r2SCAN with HSE06's shift predicts that amorphous Ge40Ga26Se34 (remark: a learned potential made the glass) has a n (λ = 1550 nm) of 3.691.
r2SCAN with HSE06's shift predicts that non-crystalline Se34Si16Te50 (remark: a learned potential made the glass) has a n (λ = 1550 nm) of 3.262.